Computed values

Calculations on Pd4AgAl5 (space group P4/mmm) with GGA-PBEsol yield a DOS within ~0.2 eV of E_F of 0.291 states/eV per atom.

Calculations on Ir2NbCd (space group P4/mmm) with BEEF-vdW yield a DOS within ~0.2 eV of E_F of 0.715 states/eV per atom, a Fermi-surface average of v_F of 5.171 10⁵ m/s, a VRH shear modulus G of 63.68 GPa, a Hill Young's modulus E_H of 168.9 GPa, an elastic constant C11 of 239.1 GPa and an elastic constant C12 of 101.3 GPa.

With GGA-PBEsol, we obtain for AuSbAs (space group P3m1) a DOS within ~0.2 eV of E_F of 0.482 states/eV per atom and a Fermi-surface average of v_F of 9.283 10⁵ m/s.

Calculations on PtPdW (space group Cmcm) with DFT-LDA yield a DOS within ~0.2 eV of E_F of 0.607 states/eV per atom.

Calculations on Al4CuRu3 (space group Pmmm) with GGA-PBEsol yield a DOS within ~0.2 eV of E_F of 0.255 states/eV per atom, a VRH shear modulus G of 113.9 GPa, a Hill Young's modulus E_H of 286.1 GPa, a ν (Hill average) of 0.256, a polycrystalline P-wave velocity of 6.789 km s⁻¹ and a transverse wave speed c_T in a polycrystalline solid of 3.889 km s⁻¹.

With PBEsol+D3, we obtain for ZnAu2LaGe (space group I-4m2) a DOS within ~0.2 eV of E_F of 0.419 states/eV per atom.

Calculations on In2YSi2 (space group I4/mmm) with MS1 yield a DOS within ~0.2 eV of E_F of 0.519 states/eV per atom.

Calculations on Pb2CGe (space group P63mc) with LDA+SOC yield a DOS within ~0.2 eV of E_F of 0.327 states/eV per atom.

With DFT-LDA, we obtain for ZnLaSi (space group P-6m2) (+3% biaxial strain in the (0001) plane, other dimensions held) a DOS within ~0.2 eV of E_F of 0.789 states/eV per atom, a Fermi-surface average of v_F of 3.030 10⁵ m/s, an elastic strain energy of 25.75 meV/atom and a mean in-plane normal stress in the tension-positive convention of 6.105 GPa.

Calculations on CuIrMg4 (space group I422) (at 7.5 GPa) with GGA-PBEsol yield a DOS within ~0.2 eV of E_F of 0.214 states/eV per atom.

Calculations on Al3Ru2 (space group P-3m1) with SCAN yield a DOS within ~0.2 eV of E_F of 0.334 states/eV per atom.

With AM05, we obtain for Hf4InPC2 (space group P-6m2) a DOS within ~0.2 eV of E_F of 0.388 states/eV per atom.

Calculations on Ti3Pt4 (space group I4/mmm) (+0.8% uniaxial strain along [100]) with HSEsol yield a DOS within ~0.2 eV of E_F of 0.488 states/eV per atom, an elastic strain energy of 0.338 meV/atom and a longitudinal stress in uniaxial tension (+) or compression (−) of 0.904 GPa.

With rev-vdW-DF2, we obtain for CuRh2Si (space group P4/mmm) a DOS within ~0.2 eV of E_F of 0.413 states/eV per atom and a Fermi-surface average of v_F of 4.604 10⁵ m/s.

Calculations on Al3Cu3NbTi (space group P4mm) with DFT-LDA yield a DOS within ~0.2 eV of E_F of 0.632 states/eV per atom.

Calculations on Zn6ZrSc2 (space group P6/mmm) with PBEsol+SOC yield a DOS within ~0.2 eV of E_F of 0.770 states/eV per atom.